Calculated properties

Fe2Ir3 (R-3m), (0001) surface by RPBE (remark: on (0001), nearest to Ir) => RPBE energy barrier for dissociative chemisorption of O2(g) 0.21 eV
orthorhombic Cu8As (copper arsenide) (Cmcm, #63), (010) surface plane by RPBE (remark: on the Cu side of (010), nearest to Cu) => RPBE energy barrier for dissociative chemisorption of O2(g) 0.00 eV
tetragonal Mn-Pd compound Mn11Pd21 (P4/mmm, #123), (111) surface plane by the study of a molecule's splitting in DFT (RPBE, on a path from the gas that only a learned potential relaxed) (remark: on the Mn7Pd9 side of (111)) => RPBE energy barrier for dissociative chemisorption of O2(g) 0.00 eV
Cu3Se2 (P-421m), (001) surface by RPBE (remark: on (001), next to Cu and Se) => RPBE energy barrier for dissociative chemisorption of O2(g) 1.08 eV, dissociative chemisorption energy of O2 with fragments on neighbouring sites at the RPBE level 0.17 eV
cubic PtGaGe (platinum gallium germanide) (F-43m, #216), (111) surface plane by RPBE (remark: on the Ga side of (111)) => RPBE energy barrier for dissociative chemisorption of O2(g) 0.00 eV
trigonal Sc-Pt compound Sc3Pt2 (P-3m1, #164), (0001) surface plane by the study of a molecule's splitting in DFT (RPBE, on a path from the gas that only a learned potential relaxed) (remark: on (0001)) => RPBE energy barrier for dissociative chemisorption of O2(g) 0.00 eV
CuTl2As (R3m), (0001) surface by RPBE (remark: on the second side of (0001), next to As and Tl) => RPBE energy barrier for dissociative chemisorption of O2(g) 0.18 eV, RPBE transition-state energy for O2 dissociation 0.18 eV
CuGeAsSe (R3m), (0001) surface by RPBE (remark: on the As side of (0001), next to As and Ge) => RPBE energy barrier for dissociative chemisorption of O2(g) 1.50 eV